DFT results

Within r2SCAN meta-GGA, wurtzite ZnO with Mg on 16.7% of the cation sites ((0001) film at +1% biaxial strain, one quasi-random Zn40Mg8O48 cell) (remark: not checked against measurements) is found to have an ε_⊥^S (static, E ⊥ c) of 8.17 and an ε_33^S (static) of 9.19.
Within HSE06 hybrid DFT, wurtzite GaN with Ca on 25% of the cation sites and Ta on 12.5% of the cation sites (stress-free, one quasi-random Ga30Ca12Ta6N48 cell) (remark: not checked against measurements) is found to have an ε_⊥^S (static, E ⊥ c) of 11.60 and an ε_33^S (static) of 14.89.
Within HSE06 hybrid DFT, wurtzite AlN with Mg on 4.17% of the cation sites and Zr on 4.17% of the cation sites (stress-free, one quasi-random Al44Mg2Zr2N48 cell) is found to have an ε_⊥^S (static, E ⊥ c) of 8.08 and an ε_33^S (static) of 9.97.
Er-substituted wurtzite GaN (8.33% cation-site substitution) (stress-free, Ga44Er4N48 SQS supercell, one configuration) was studied in DFT-LDA (remark: not checked against measurements), where its ε_⊥^S (static, E ⊥ c) equals 10.16 and its ε_33^S (static) equals 11.54.
Within DFT (PBEsol), Lu-substituted wurtzite AlN (16.7% cation-site substitution) ((0001) film, -2% epitaxial strain, one Al40Lu8N48 SQS supercell) (remark: not checked against measurements) is found to have an ε_⊥^S (static, E ⊥ c) of 8.91 and an ε_33^S (static) of 10.67.
Within r2SCAN meta-GGA, wurtzite Al0.67Sc0.33N with As on 4.17% of the anion sites (stress-free, one quasi-random Al32Sc16N46As2 cell) is found to have an ε_⊥^S (static, E ⊥ c) of 10.04 and an ε_33^S (static) of 12.86.
wurtzite-structure AlN (at zero stress) was studied in r2SCAN+rVV10, where its ε_⊥^S (static, E ⊥ c) equals 7.74 and its ε_33^S (static) equals 9.15.
Within r2SCAN meta-GGA, AlN (wurtzite), Sr content 4.17% and Hf content 4.17% of cation sites (stress-free, Al44Sr2Hf2N48 SQS supercell, one configuration) is found to have an ε_⊥^S (static, E ⊥ c) of 8.41 and an ε_33^S (static) of 10.92.
Ga-substituted wurtzite AlN (33.3% cation-site substitution) (stress-free, Al32Ga16N48 SQS supercell, one configuration) was studied in DFT (PBEsol), where its ε_⊥^S (static, E ⊥ c) equals 8.83 and its ε_33^S (static) equals 10.13.
anion-substituted wurtzite Al0.67Sc0.33N with 4.17 C and 4.17 O atoms per 100 anion sites (stress-free, Al32Sc16C2N44O2 SQS supercell, one configuration) was studied in DFT-LDA, where its ε_⊥^S (static, E ⊥ c) equals 9.97 and its ε_33^S (static) equals 15.05.
Within DFT (PBEsol), AlN (wurtzite), Zn content 33.3% and Ta content 16.7% of cation sites (stress-free, Al24Zn16Ta8N48 SQS supercell, one configuration) (remark: functionals disagree widely) is found to have an ε_⊥^S (static, E ⊥ c) of 11.20 and an ε_33^S (static) of 20.88.
wurtzite Al0.75Sc0.25N with P on 2.08% of the anion sites (stress-free, one quasi-random Al36Sc12PN47 cell) was studied in DFT-LDA, where its ε_⊥^S (static, E ⊥ c) equals 9.62 and its ε_33^S (static) equals 13.08.
AlN (wurtzite), Zn content 25% and Ta content 12.5% of cation sites (stress-free, Al30Zn12Ta6N48 SQS supercell, one configuration) was studied in DFT (PBEsol), where its ε_⊥^S (static, E ⊥ c) equals 10.28 and its ε_33^S (static) equals 13.17.
Within r2SCAN meta-GGA, Hf/C co-substituted wurtzite AlN (8.33% of cation sites Hf, 8.33% of anion sites C) (stress-free, Al44Hf4C4N44 SQS supercell, one configuration) is found to have an ε_⊥^S (static, E ⊥ c) of 8.63 and an ε_33^S (static) of 13.31.
Within r2SCAN meta-GGA, Sc-substituted wurtzite GaN (50% cation-site substitution) ((0001) film, -3% epitaxial strain, one Ga24Sc24N48 SQS supercell) (remark: not checked against measurements) is found to have an ε_⊥^S (static, E ⊥ c) of 10.74 and an ε_33^S (static) of 12.79.
Within r2SCAN+rVV10, wurtzite AlN with Zn on 25% of the cation sites and Zr on 25% of the cation sites (stress-free, one quasi-random Al24Zn12Zr12N48 cell) is found to have an ε_⊥^S (static, E ⊥ c) of 11.14 and an ε_33^S (static) of 18.14.